Crystal, Space group, Case, Functional, Cell volume per atom [Å^3/atom]
ZnTe₁₋ₓSₓ (x = 0.111), F4̄3m, configurationally random alloy, r²SCAN+rVV10, 27
MoₓCr₁₋ₓTe₂ (x = 0.875), P6₃/mmc, configurationally random alloy, r²SCAN+rVV10, 26
ZnSn(Sb₁₋ₓAsₓ)₂ (x = 0.896), I4̄2d, configurationally random alloy, r²SCAN+rVV10, 26
RbTl₂CuO₂, Pnnm, -, r²SCAN+rVV10, 23
Hf(Si₁₋ₓGeₓ)₂ (x = 0.75), Cmcm, configurationally random alloy, r²SCAN, 17
MnPd₁₋ₓNiₓ (x = 0.5), P4/mmm, configurationally random alloy, r²SCAN, 13
Li₇TaO₆, R3, -, r²SCAN, 9
MgₓZn₁₋ₓO (x = 0.631), Fm3̄m, configurationally random alloy, r²SCAN, 9